{"formula": "orthorhombic Si2N2O(010) on top of hexagonal Ti(10-10)", "xc": "r²SCAN+rVV10", "remark": "an idealized interface; this method failed its lab check", "clamped-ion inverse interface capacitance [m²/F]": -1.7, "additional equivalent oxide thickness (EOT) with clamped ions [angstrom]": -0.6}
{"formula": "Pmc21 AlGaN2(110) on Im-3m Fe(110)", "xc": "r²SCAN+rVV10", "remark": "an idealized interface; this method failed its lab check", "clamped-ion inverse interface capacitance [m²/F]": -1.7, "additional equivalent oxide thickness (EOT) with clamped ions [angstrom]": -0.6}